- BaSrNbZrO6 (Pmmm): optB88-vdW (remark: doubtful: it includes the strain energy of another functional's geometry) formation enthalpy -3.44 eV/atom
- AuGaAl2Sb4 (Cm): PET-MAD-S 1.6 (machine-learned potential) formation enthalpy -0.11 eV/atom